First-principles data

1. Co1 Ni1 Si4 (space group C2/m, No. 12), (100) surface, 6.2-Å-thick slab: MACE-MPA-0 (machine-learned potential) E_surf 1.31 J/m²
2. Co1 Ge1 Pt1 Si1 (space group P4mm, No. 99), (110) surface, 4.6-Å-thick slab: DFT (PBEsol) E_surf 1.07 J/m²
3. antifluorite rubidium sulfide (space group Fm-3m, No. 225), (111) surface, 9.0-Å-thick slab: PET-OMat-S (machine-learned potential) E_surf 0.15 J/m²
4. Co1 Mn1 Sc1 V1 (space group P4mm, No. 99), (110) surface, 4.1-Å-thick slab: MACE-MPA-0 (machine-learned potential) E_surf 1.60 J/m²
5. Ge1 Ni2 Si1 (space group P21/m, No. 11), (001) surface, 5.7-Å-thick slab: DFT (PBEsol) E_surf 1.62 J/m²
6. Co1 Si1 Ti1 (space group Pnma, No. 62), (010) surface, 7.3-Å-thick slab: DFT (PBEsol) E_surf 2.90 J/m²
7. Mn1 Pd2 Zn1 (space group Pmmm, No. 47), (110) surface, 9.0-Å-thick slab: DFT (PBE) E_surf 1.23 J/m²
8. Mg3 S1 Se1 Te1 (space group Imm2, No. 44), (100) surface, 4.3-Å-thick slab: DFT (PBEsol) (remark: doubtful: the cells may differ in a second way, such as a distortion that only some of them made, so their differences needn't come from the stated change) E_surf 0.40 J/m²
9. B2 Co2 Y1 (space group I4/mmm, No. 139), (101) surface, 6.6-Å-thick slab: PET-OMat-S (machine-learned potential) E_surf 2.37 J/m²
10. tetragonal strontium magnesium tungstate, (100) surface, 5.5-Å-thick slab: DFT (PBEsol) (remark: doubtful: it includes the strain energy of another functional's geometry) E_surf 1.23 J/m²
11. Mo1 Ta1 W2 (space group C2/c, No. 15), (001) surface, 9.0-Å-thick slab: EAM (force field) E_surf 2.33 J/m²
12. HZO (HfZrO4) (space group P21/m, No. 11), (010) surface, 7.1-Å-thick slab: CHGNet 0.3.0 (machine-learned potential) E_surf 0.73 J/m²